Calculated properties

According to DFT (r2SCAN), pyrite-type nickel diarsenide (Pa3̄, #205) has a mass per unit volume of 7.29 g cm⁻³, an energy above the lowest-energy combination of other phases of 18 meV atom⁻¹, a cohesion energy of 3.73 eV per atom and a DOS at the Fermi level of 0.22 per eV per atom. In experiments on it, the density is 7.24 g/cm³ (pyrite, 298 K).

According to DFT (r2SCAN), AcFe₂H₆ (P6/mmm, #191) has a mass per unit volume of 6.78 g cm⁻³, an energy above the lowest-energy combination of other phases of -40 meV atom⁻¹, a cohesion energy of 3.32 eV per atom and a DOS at the Fermi level of 0.08 per eV per atom.

According to r2SCAN+rVV10, Mg₂ZnTe₃ (Cc, #9) has a mass per unit volume of 4.35 g cm⁻³, an energy above the lowest-energy combination of other phases of 14 meV atom⁻¹ and a cohesion energy of 2.97 eV per atom.

At the DFT (r2SCAN) level, sphalerite (zinc monosulfide) shows a mass per unit volume of 4.14 g cm⁻³, an energy above the lowest-energy combination of other phases of -599 meV atom⁻¹ and a cohesion energy of 3.19 eV per atom. Experimentally, it has a density of 4.102 g/cm³ (zincblende, 298 K, given as specific gravity) and a cohesive energy of 609 kJ/mol (zinc blende).

According to DFT (r2SCAN), Th3AsN3 (R-3) has a mass per unit volume of 8.86 g cm⁻³, an energy above the lowest-energy combination of other phases of 3 meV atom⁻¹ and a cohesion energy of 6.83 eV per atom.

According to DFT (r2SCAN), HgP (R3̄m, #166) has a mass per unit volume of 7.95 g cm⁻³ and a cohesion energy of 1.91 eV per atom.

At the DFT (r2SCAN) level, Mg₂GeSiP₄ (I4̄, #82) shows a mass per unit volume of 2.64 g cm⁻³, an energy above the lowest-energy combination of other phases of 1 meV atom⁻¹ and a cohesion energy of 3.65 eV per atom.

At the DFT (r2SCAN) level, Th2GeN2 (I4/mmm) shows a mass per unit volume of 8.74 g cm⁻³, an energy above the lowest-energy combination of other phases of 98 meV atom⁻¹, a cohesion energy of 6.49 eV per atom and a DOS at the Fermi level of 0.61 per eV per atom.

According to DFT (r2SCAN), SrCaAl2Si2N6 (P1) has a mass per unit volume of 3.71 g cm⁻³, an energy above the lowest-energy combination of other phases of 12 meV atom⁻¹ and a cohesion energy of 5.58 eV per atom.

According to DFT (r2SCAN), PtBe₄Al (F4̄3m, #216) has a mass per unit volume of 7.24 g cm⁻³, an energy above the lowest-energy combination of other phases of 14 meV atom⁻¹, a cohesion energy of 4.55 eV per atom and a DOS at the Fermi level of 0.17 per eV per atom.

At the DFT (r2SCAN) level, Ca₃Pd₄Si₄ (Immm, #71) shows a mass per unit volume of 5.15 g cm⁻³, an energy above the lowest-energy combination of other phases of 18 meV atom⁻¹, a cohesion energy of 4.57 eV per atom and a DOS at the Fermi level of 0.40 per eV per atom.

At the r2SCAN+rVV10 level, Bi3InSe6 (Pm) shows a mass per unit volume of 7.17 g cm⁻³, an energy above the lowest-energy combination of other phases of 8 meV atom⁻¹ and a cohesion energy of 3.14 eV per atom.